One impact of a neutral 25 eV Ar atom on Si(100)-(2×1), with one H on each dimer atom, after adding 5.1 HF per nm² (incident along the normal, aimed at a point 0.1 Å from the highest Si atom, on a line that passes 1.17 Å from H 1.0 Å above the top and 1.29 Å from H 0.5 Å above the top, slab at 0 K, at the moment of the greatest force on the projectile) was studied in r2SCAN molecular dynamics (remark: one trajectory, not a mean), where its force on the projectile equals 34.2 eV/Å, its distance from the projectile to the nearest Si atom equals 1.55 Å, its depth of the projectile (below the host's highest atom, negative above it) equals -1.30 Å and its kinetic energy of the projectile equals 7.34 eV.